Simulation summary

Sr3BiO6 (space group R-3, No. 148) / DFT (r2SCAN) / total magnetic moment per atom 0.10 Bohr magnetons per atom
Cu3GeSe4 (space group I-42m), (111) surface / DFT (r2SCAN) / γ_surf 0.51 J m-2